Calculated properties

Task: estimate the rVV10 result for MgPt₅P [P4/mmm, no. 123].
Answer: D(E) averaged from about 0.4 eV below to about 0.4 eV above EF 0.415 states/eV per atom

Q: What does HSE give for InGa₂P₃(100) surface [C2/m, no. 12] (slab thickness = 17.9 Å)?
A: The avg. NN distance rNN is 2.334 Å, the z_max − z_min of the slab's atomic positions is 16.95 Å and the minimum distance between any two atoms is 2.193 Å.

Q: What does GGA-PBEsol give for a neutral Ta vacancy in TaNb3VN5 [Amm2] (50-atom cell)?
A: The D(E) averaged from about 0.4 eV below to about 0.4 eV above EF is 0.237 states/eV per atom, the spin polarisation near the Fermi level is 1.55 %, the total spin magnetic moment of the cell is 0.706 Bohr magnetons and the largest on-site spin moment is 0.254 Bohr magnetons.

Task: estimate the r²SCAN result for the neutral O interstitial in TaMoCN [P3̄m1, no. 164] (32-atom cell, chemical potentials of the pure elements).
Answer: E_f 0.8 eV

Task: estimate the GGA-PBEsol result for the neutral Ti vacancy (15-fold site) in Ti₄Al₃ [Cmmm, no. 65] (28-atom simulation cell).
Answer: D(E) averaged from about 0.4 eV below to about 0.4 eV above EF 0.795 states/eV per atom

Q: What does LDA give for the (100) surface of Au8In [C2/m] (17.2 Å film) (remark: doubtful: it includes the strain energy of another functional's geometry)?
A: The surface energy per unit area is 1.6 J m-2.

Q: What does r²SCAN give for the (100) surface of Hf2Nb3C2N3 [C2/m] (9.2 Å film)?
A: The calculated band-gap energy is 0.0 eV.

Task: estimate the HSE result for Ti₂CrSi₂ [P4/mbm, no. 127].
Answer: D(E) averaged from about 0.4 eV below to about 0.4 eV above EF 0.327 states/eV per atom

Q: What does PBEsol+SOC give for Mn₃Ir(111) surface [Pm3̄m, no. 221] (slab thickness = 4.1 Å)?
A: The D(E) averaged from about 0.2 eV below to about 0.2 eV above EF is 1.081 states/eV per atom.

Q: What does SOGGA give for MnFe₂Ni₃(100) surface [C2/m, no. 12] (slab thickness = 14.9 Å) (remark: doubtful: it includes the strain energy of another functional's geometry)?
A: The surface energy per unit area is 2.7 J m-2.

Q: What does GGA-PBEsol give for BaAgPb [Cmcm, no. 63]?
A: The calculated band-gap energy is 0.0 eV.

Q: What does HSE06+D3 give for an atomically thin sheet of CaCdI₄ [C2/m, no. 12] (layer count 1)?
A: The conduction-band effective mass is 0.43 m₀.

Q: What does SG4 give for the (110) surface of PtCu4 [I4/mmm] (7.7 Å film)?
A: The work function φ is 4.9 eV.

Task: estimate the GGA-PBEsol result for CaRhPtGa₂ [P4/nmm, no. 129].
Answer: calculated band-gap energy 0.0 eV

Task: estimate the r²SCAN result for the neutral Li vacancy in Rb₂LiAlH₆ [P3̄m1, no. 164] (60-atom cell, chemical potentials of the pure elements).
Answer: E_f 3.2 eV

Q: What does GAM give for Lu2SnCl2 [P-3m1]?
A: The D(E) averaged from about 0.2 eV below to about 0.2 eV above EF is 0.268 states/eV per atom.

Task: estimate the r²SCAN result for MoIr₃Al₂ [P4/mmm, no. 123].
Answer: cell parameter a 2.878 Å, unit-cell parameter c 10.03 Å, mass per unit volume 14.52 g/cc, avg. NN distance rNN 2.603 Å and minimum distance between any two atoms 2.570 Å

Q: What does LDA give for Pd₆NiIn₅(001) surface [Immm, no. 71] (slab thickness = 6.5 Å) (remark: doubtful)?
A: The work function φ is 4.5 eV.

Q: What does LDA give for a sheet of BiSb3Te6 [Pm] (2 layers)?
A: The conduction-band effective mass is 0.08 m₀.

Task: estimate the GGA-PBEsol result for Cd on the In site in Np₂Pd₂In [P4/mbm, no. 127] (on 1 of 6 sublattice sites) (remark: not the ground state).
Answer: cell parameter a 7.496 Å, unit-cell parameter c 3.777 Å, mean distance between the dopant and its 4 nearest neighbours 2.927 Å and relative variation of the volume per atom -0.115 %

Task: estimate the HSE result for Ti₃In₃Al₂(101̄0) surface [P6̄2m, no. 189] (slab thickness = 6.4 Å).
Answer: D(E) averaged from about 0.2 eV below to about 0.2 eV above EF 0.621 states/eV per atom

Q: What does LDA give for the neutral Hf vacancy in HfSnO₄ [I4̄m2, no. 119] (30-atom simulation cell)?
A: The total spin magnetic moment of the cell is 4 Bohr magnetons and the largest on-site spin moment is 0.410 Bohr magnetons.

Q: What does r²SCAN give for TiTaMo₄ [Cmmm, no. 65]?
A: The mean atomic volume is 16 Å³/atom.

Q: What does r²SCAN give for As on the N site (next to 3 Mo and 3 V) in V₃Mo₅N₈ [P3̄m1, no. 164] (on 1 of 16 sublattice sites)?
A: The D(E) averaged from about 0.4 eV below to about 0.4 eV above EF is 0.455 states/eV per atom.

Q: What does r2SCAN+D3(BJ) give for As on the Te site in Na₅CuO₂Te [P4/mmm, no. 123] (on 1 of 4 sublattice sites)?
A: The substitutional energy is 2.5 eV.

Task: estimate the HISS result for an atomically thin sheet of Mo₂SSe₂Te [Cm, no. 8] (2 monolayers) (remark: doubtful).
Answer: VBM depth below vacuum 5.7 eV

Q: What does PET-MAD-S 1.6+D3(BJ) (machine-learned potential) give for HgZnSSe [Cm, no. 8]?
A: The bulk modulus K is 60 GPa.

Q: What does PET-OMat-S (machine-learned potential) give for MoFe₂Pt₃ [P4/mmm, no. 123]?
A: The modulus of rigidity (Hill average) is 101.0 GPa, the E_VRH is 260.6 GPa, the elastic stiffness constant C11 is 388.3 GPa, the elastic stiffness constant C12 is 59.76 GPa, the elastic stiffness constant C13 is 163.3 GPa and the elastic stiffness constant C33 is 323.3 GPa.

Task: estimate the HSE result for Au substituting for Cd in chalcopyrite CdSiAs2 [I-42d] (1 in 10) (remark: doubtful: it includes the strain energy of another functional's geometry).
Answer: substitutional energy 1.2 eV

Task: estimate the r²SCAN result for Mo substituting for Ta in monoclinic LaTaO4 [P21/c] (1 in 4).
Answer: substitutional energy 4.0 eV

Q: What does r²SCAN give for Mn₂ZrSe₄ [P1̄, no. 2]?
A: The cell parameter a is 3.857 Å, the b lattice parameter is 6.718 Å, the unit-cell parameter c is 7.146 Å, the mass per unit volume is 5.394 g/cc, the avg. NN distance rNN is 2.628 Å and the average distance from Zr to its 6 nearest neighbors is 2.703 Å.

Q: What does GGA-PBEsol give for a neutral Co antisite on the Mo site in MoCo₅PtAl [Amm2, no. 38] (32-atom simulation cell)?
A: The D(E) averaged from about 0.4 eV below to about 0.4 eV above EF is 1.170 states/eV per atom, the spin polarisation near the Fermi level is -36.74 %, the total spin magnetic moment of the cell is 20.52 Bohr magnetons and the largest on-site spin moment is 1.766 Bohr magnetons.